First-principles data

- Mg4Sr (I4/m), (100) surface, 10.8 Å thick film: DFT-PBEsol (remark: doubtful: the cells may differ in a second way, such as a distortion that only some of them made, so their differences needn't come from the stated change) γ_surf 0.55 J/m^2
- HgCdSTe (P3m1), neutral Hg-site vacancy (site 1 of 3), 36-atom supercell, referenced to the pure elements: DFT-PBEsol formation enthalpy 1.32 eV
- Sn4Co (Ccce), (110) surface, 8.2 Å thick film: DFT-PBEsol work function φ 4.32 eV
- HfW2MoSi8 (Fmmm), Al substituting for Si (next to 1 Mo, 5 Si and 4 W), 1 in 16: r2SCAN+SOC (remark: doubtful: it includes the strain energy of another functional's geometry) substitutional energy 0.13 eV